When the gas-phase reaction Bi(OtBu)3 + HF → BiF(OtBu)2 + tBuOH is calculated with PBE0-D3(BJ) (remark: not checked against measurements; the saddle lies below the separated products; the reactants first form a complex; the barrier from the reactants' complex may be much higher), the activation enthalpy at 298 K (one step, from separated reactants) is -43.8 kJ/mol and the activation entropy at 298 K and 1 bar (one step, from separated reactants) is -154 J/(mol K).